First-principles data

Calculations on tetragonal SrNb₄O₆(001) on cubic C(100) with r2SCAN+rVV10 yield a shortest distance across of 2.06 Å.
Calculations on Fm-3m Al(100) on Pm-3m KTaO3(100) with r2SCAN+rVV10 yield a shortest distance across of 1.80 Å and an interface dipole of 2.36 eV.